crystal	system	method	remark	result
In2O3 (amorphous)	O atom (bonded to 3 In; 2.47 Å from the defect) at an O vacancy (charge 0; the missing O was bonded to 4 In; nearest metals In at 1.6 Å, In at 1.8 Å, In at 2.2 Å, In at 2.5 Å and In at 3.6 Å)	r²SCAN	such values missed their lab check; a learned potential made the glass	quadrupole coupling C_Q of ¹⁷O 6.06 MHz; field-gradient asymmetry η 0.18
InGaZnO4 (amorphous)	O atom (bonded to 2 Ga; to 2 Ga and 1 Zn without the defect; 2.98 Å from the defect) at interstitial H (charge -1; as a hydroxyl; nearest metals Zn at 2.6 Å, Ga at 2.7 Å, In at 2.7 Å, Zn at 2.8 Å and Ga at 2.8 Å)	r²SCAN	such values missed their lab check; a learned potential made the glass; metals trap two of the electrons, and in HSE06 such forms are almost never as stable as charge +1	quadrupole coupling C_Q of ¹⁷O -6.96 MHz; field-gradient asymmetry η 0.15
non-crystalline In–Ga–Zn oxide with [In]:[Ga]:[Zn] = 3:1:1	O atom (bonded to 4 In at 2.12 to 2.25 Å), defect-free, melt-quenched sample 3	LAK on r2SCAN geometries	such values missed their lab check; a learned potential made the glass	quadrupole coupling C_Q of ¹⁷O -1.87 MHz
non-crystalline In–Ga–Zn oxide with [In]:[Ga]:[Zn] = 5:1:6	O atom (bonded to 3 In; 3.49 Å from the defect) at an O vacancy holding two H (charge +2; as one H on metal and a hydroxyl; the missing O was bonded to 3 In; nearest metals In at 2.0 Å, In at 2.3 Å, In at 2.6 Å, In at 2.9 Å and In at 3.3 Å)	LAK on r2SCAN geometries	such values missed their lab check; a learned potential made the glass	quadrupole coupling C_Q of ¹⁷O 3.34 MHz
non-crystalline In–Ga–Zn oxide with [In]:[Ga]:[Zn] = 2:1:1	O atom (bonded to 3 In and 1 Zn; 3.52 Å from the defect) at interstitial H (charge +1; as a hydroxyl; nearest metals Ga at 2.5 Å, In at 2.6 Å, In at 2.6 Å, Zn at 2.8 Å and In at 2.9 Å)	r²SCAN	such values missed their lab check; a learned potential made the glass	quadrupole coupling C_Q of ¹⁷O 3.10 MHz; field-gradient asymmetry η 0.70
amorphous In-Zn oxide (In:Zn = 1:1)	O atom (bonded to 3 In and 1 Zn; 3.92 Å from the defect) at an O vacancy holding one H (charge +1; as H on metal; the missing O was bonded to 1 In and 3 Zn; nearest metals Zn at 1.9 Å, Zn at 2.0 Å, Zn at 2.2 Å, In at 2.4 Å and Zn at 3.0 Å)	LAK on r2SCAN geometries	such values missed their lab check; a learned potential made the glass	quadrupole coupling C_Q of ¹⁷O 2.01 MHz
non-crystalline In–Ga–Zn oxide with [In]:[Ga]:[Zn] = 4:2:3	O atom (bonded to 2 In and 2 Zn; 3.25 Å from the defect) at interstitial H (charge -1; as H on metal; nearest metals Zn at 1.6 Å, In at 1.9 Å, In at 2.4 Å, In at 3.1 Å and In at 3.2 Å)	HSE06 on r2SCAN geometries	such values missed their lab check; a learned potential made the glass; usually not the lowest form at this charge; includes a lasting rearrangement of the glass	quadrupole coupling C_Q of ¹⁷O 3.09 MHz
amorphous In-Zn oxide (In:Zn = 1:3)	O atom (bonded to 1 In and 3 Zn; 2.70 Å from the defect) at interstitial H (charge -1; as a hydroxyl; nearest metals Zn at 2.2 Å, Zn at 2.4 Å, Zn at 2.4 Å, Zn at 2.4 Å and Zn at 2.4 Å)	HSE06 on r2SCAN geometries	such values missed their lab check; a learned potential made the glass; it may ionize in a larger cell; metals trap two of the electrons, and in HSE06 such forms are almost never as stable as charge +1	quadrupole coupling C_Q of ¹⁷O -0.81 MHz